Calculated properties

carborundum (P6_3mc, hexagonal), Cr substituting for Si at the 90° Si-core basal Shockley partial, 4H polytype, Burgers vector 1/3⟨1-100⟩, line along ⟨11-20⟩, glide plane (0001), core structure: glide set, with the double-period reconstruction, one defect per 12.3 Å of line by r2SCAN → Cr nearest-neighbour distance at the dislocation core (q = 0) 1.91 Å, Löwdin Q(Cr), core site, charge state 0 0.93 e, Hirshfeld-projected atomic moment of chromium at the dislocation core for defect charge 0 2.08 Bohr magnetons, distance of the lowest-energy site from the dislocation core centre, charge state 0 0.6 Å, excess Voronoi volume of its most stable site in the clean dislocation core, for charge state 0 11.0 %
aluminium nitride (P6_3mc, hexagonal), Cr substituting for Al at a c-type threading screw dislocation (TSD), Burgers vector [0001], line along [0001], lowest core structure found, one defect per 10.0 Å of line by r2SCAN → dNN(Cr), bulk, q = 0 1.96 Å, net charge on the chromium atom from Löwdin population analysis, for the bulk defect with total charge 0 1.32 e, Hirshfeld magnetic moment of Cr in the bulk in charge state 0 2.60 Bohr magnetons, bulk defect relaxation volume (q = 0) 2.9 Å^3